## an isolated pair of neutral Na and W atoms, lowest electronic state found, positive if the W end is positive
scalar-relativistic r²SCAN results
dipole moment (0.25 Å apart): 0.72 D
dipole moment (0.3 Å apart): 1.44 D
dipole moment (0.35 Å apart): 1.20 D
dipole moment (0.4 Å apart): 0.94 D
dipole moment (0.45 Å apart): 0.34 D
dipole moment (0.5 Å apart): -0.53 D

## gaseous [ZnHI]2
PBE0-D3(BJ) results
dipole moment: 0.01 D
HOMO energy: -7.83 eV
calculated HOMO-LUMO gap: 6.62 eV
zero-point energy: 37.0 kJ/mol
standard entropy at 298 K: 395 J/(mol K)
harmonic wavenumber of the strongest infrared band: 1934 cm-1

## gaseous SnBr, name: tin monobromide
ωB97M-V without VV10//ωB97X-D3(BJ) results
dipole moment: 2.48 D

## gaseous cod, name: 1,5-cyclooctadiene
ωB97M-V without VV10//ωB97X-D3(BJ) results
dipole moment: 0.26 D
mean static electronic polarizability: 14.1 Å³

## gaseous IrH(C2H4)2
ωB97X-D3(BJ) results
dipole moment: 1.00 D

## gaseous P(tBu)Cl2, name: (tert-butyl)dichlorophosphine
ωB97M-V without VV10//ωB97X-D3(BJ) results
dipole moment: 2.47 D

## gaseous Sn(OH)4
PBE0-D3(BJ) results
dipole moment: 0.01 D
HOMO energy: -9.19 eV
calculated HOMO-LUMO gap: 7.34 eV
zero-point energy: 139.0 kJ/mol
standard entropy at 298 K: 380 J/(mol K)
harmonic wavenumber of the strongest infrared band: 3898 cm-1

## H + Bi system (two neutral atoms in free space), positive sign corresponds to δ+ on Bi, lowest electronic state obtained
scalar-relativistic r²SCAN results
dipole moment (0.7 Å apart): -0.89 D
dipole moment (0.8 Å apart): -1.13 D
dipole moment (0.9 Å apart): -1.21 D
dipole moment (1 Å apart): -1.15 D
dipole moment (1.1 Å apart): -1.00 D
dipole moment (1.2 Å apart): -0.79 D

## Ar + Pt system (two neutral atoms in free space), positive sign corresponds to δ+ on Pt, lowest electronic state obtained
scalar-relativistic r²SCAN results
dipole moment (0.7 Å apart): -0.68 D
dipole moment (0.8 Å apart): -0.96 D
dipole moment (0.9 Å apart): 0.40 D
dipole moment (1 Å apart): 1.22 D
dipole moment (1.1 Å apart): 1.56 D
dipole moment (1.2 Å apart): 1.56 D

## gaseous SiCl2(PMe3), name: dichloro(trimethylphosphine)silicon
ωB97M-V without VV10//ωB97X-D3(BJ) results
dipole moment: 6.57 D

## gaseous WBr5
ωB97X-D3(BJ) results
dipole moment: 1.19 D

## an isolated pair of neutral Cr and Br atoms, lowest electronic state found, positive if the Br end is positive
scalar-relativistic r²SCAN results
dipole moment (1.2 Å apart): -0.33 D
dipole moment (1.3 Å apart): -1.01 D
dipole moment (1.4 Å apart): -1.38 D
dipole moment (1.5 Å apart): -1.66 D
dipole moment (1.6 Å apart): -1.93 D
dipole moment (1.8 Å apart): -2.54 D

## gaseous MgH2
PBE0-D3(BJ) results
dipole moment: 0.00 D
HOMO energy: -7.20 eV
calculated HOMO-LUMO gap: 6.53 eV
zero-point energy: 24.7 kJ/mol
standard entropy at 298 K: 195 J/(mol K)
harmonic wavenumber of the strongest infrared band: 448 cm-1

## gaseous WO(SiClF2)Cl3
ωB97X-D3(BJ) results
dipole moment: 1.55 D

## gaseous InC5H15N2, the monomer of In2(NMe2)4(Me)2, from the crystal with space group P21/c, 4 formula units per primitive cell, hypothetical packing copied from the Ga analogue, an ordered model of a disordered crystal
rev-vdW-DF2 results
dipole moment: 0.72 D

## gaseous MoO(SiH3)Cl3
ωB97X-D3(BJ) results
dipole moment: 1.04 D

## V + Xe system (two neutral atoms in free space), positive sign corresponds to δ+ on Xe, lowest electronic state obtained
scalar-relativistic r²SCAN results
dipole moment (0.7 Å apart): -0.17 D
dipole moment (0.8 Å apart): -2.14 D
dipole moment (0.9 Å apart): -0.53 D
dipole moment (1 Å apart): 0.66 D
dipole moment (1.1 Å apart): 0.56 D
dipole moment (1.2 Å apart): 0.46 D

## gaseous Si(NH2)3(OSiCl2(CH2CH2CH3))
ωB97X-D3(BJ) results
dipole moment: 1.90 D

## N + Cl system (two neutral atoms in free space), positive sign corresponds to δ+ on Cl, lowest electronic state obtained
scalar-relativistic r²SCAN results
dipole moment (1.4 Å apart): 1.72 D

## gaseous Sn(tBu)(NMe2)3, name: (tert-butyl)tris(dimethylamido)tin
ωB97M-V without VV10//ωB97X-D3(BJ) results
dipole moment: 1.31 D

## an isolated pair of neutral As and Kr atoms, lowest electronic state found, positive if the Kr end is positive
scalar-relativistic r²SCAN results
dipole moment (1.3 Å apart): 3.63 D
dipole moment (1.4 Å apart): 3.76 D
dipole moment (1.5 Å apart): 3.84 D
dipole moment (1.6 Å apart): 3.87 D
dipole moment (1.8 Å apart): 3.76 D
dipole moment (2 Å apart): 3.47 D

## gaseous GaF3(SMe2)
PBE0-D3(BJ) results
dipole moment: 6.62 D
HOMO energy: -8.86 eV
calculated HOMO-LUMO gap: 8.01 eV
zero-point energy: 220.9 kJ/mol
standard entropy at 298 K: 429 J/(mol K)
harmonic wavenumber of the strongest infrared band: 676 cm-1

## Cr + La system (two neutral atoms in free space), positive sign corresponds to δ+ on La, lowest electronic state obtained
scalar-relativistic r²SCAN results
dipole moment (0.3 Å apart): 2.09 D
dipole moment (0.35 Å apart): 1.60 D
dipole moment (0.4 Å apart): -2.16 D
dipole moment (0.45 Å apart): 0.44 D
dipole moment (0.5 Å apart): -0.24 D
dipole moment (0.6 Å apart): 1.37 D

## gaseous Rh(HCOO)(cod), cod: 1,5-cyclooctadiene
ωB97X-D3(BJ) results
dipole moment: 2.69 D